Crystal; Case; Method; Remark; IR intensity per cell from the dynamic dipole normal to the surface [km/mol]
SiO2(101) (α-cristobalite, 4.9 single silanols/nm²); band of the Si-O stretch of OH bonded to Hf and Si (one mode per cell) at the reacting site after the step O-H* + Hf(OEt)4 → O-Hf(OEt)3* + EtOH, 1.6 nm² per periodic cell; r2SCAN+rVV10; "not checked against measurements; the product may have lower forms"; 98
Si(100)-2×1 saturated with one NH2 and one H per dimer (NH2 groups aligned on one side of the row); band of the wag of NH2 bonded to Si (2 modes per cell) at the reacting site before the step N-H* + Hf(NEtMe)4 → N-Hf(NEtMe)3* + HNEtMe, 1.2 nm² per periodic cell; r2SCAN+rVV10; not checked against measurements; 100